DFT results

monolayer PbSnSeTe in the SnS structure (Sn, Te above, Pb, Se below), uniform polarization switching, lattice not relaxed along the path / r²SCAN+rVV10 (remark: not checked against measurements) / switching barrier 1.49 meV per 4-atom cell